At the r2SCAN level, Y6Ni13Al4 [Im-3m] shows a color coordinate L* of 81, an a* of 0.00, a CIELAB b* (+ yellow, − blue) of 8 and a C* of 8. At the r2SCAN level, BaSn4 [No. 139] shows a 5d-projected local density of states at the Fermi level per eV per barium atom of 0.34, a 5s-projected local density of states at the Fermi level per eV per tin atom of 0.095 and a 5p-projected local density of states at the Fermi level per eV per tin atom of 0.32. According to r2SCAN shifted to the HSE06 gap, Rb2NbF7 [C2/c] has an energy at which direct absorption first reaches 1 per micrometre of 6.93 eV, a calculated onset–gap separation (E_onset − E_gap) of 0.08 eV, an energy at which direct absorption first reaches 10 per micrometre of 7.69 eV, a direct absorption coefficient at 589 nm of 0.00 per μm and an ideal solar cell efficiency for a 0.5 μm thick absorber with direct absorption only of 0.0 %. At the r2SCAN+U level, MnTi5(PO4)6 [P1] shows a distance to the convex hull of 56 meV atom⁻¹ and a density of 3.23 g/cm3. At the r2SCAN level, SrIn4Ge2 [No. 65] shows an ε2 at 0.5 eV excluding the intraband (Drude) term of 107, an ε2 at 0.75 eV excluding the intraband (Drude) term of 71, an ε2 at 1 eV excluding the intraband (Drude) term of 63, an ε2 at 1.25 eV excluding the intraband (Drude) term of 40, an ε2 at 1.5 eV excluding the intraband (Drude) term of 32 and an ε2 at 2 eV excluding the intraband (Drude) term of 25. At the r2SCAN+rVV10 level, C14H20CuN10O8 [P-1] shows an average Bader charge of Cu of 1.21 e, an average Bader charge of C of 0.36 e, an average Bader charge of O of -0.76 e, an average Bader charge of N of -0.49 e and an average Bader charge of H of 0.24 e. According to r2SCAN+rVV10, C14H18Br2N2S2 [No. 2] has a number of electrons in occupied 2p states per C atom of 2.9, a barycentre of the filled part of the C 2p band referenced to the valence band edge Ev of -4.97 eV, a number of electrons in occupied 1s states per H atom of 0.7, a barycentre of the filled part of the H 1s band referenced to the valence band edge Ev of -4.99 eV, a number of electrons in occupied 2p states per N atom of 3.5 and a barycentre of the filled part of the N 2p band referenced to the valence band edge Ev of -3.89 eV. According to r2SCAN, LaNi2Sn2 [No. 129] has a real part of the dielectric constant at a wavelength of 633 nm of -1.2 and an imaginary dielectric function ε2(633 nm) of 14.